{"compound": "NaCu2AuCl8", "space_group": "P2/m", "method": "r2SCAN+rVV10", "calculated minimum direct energy gap [eV]": 1.29, "calculated band-gap energy (incl. SOC) [eV]": 1.22}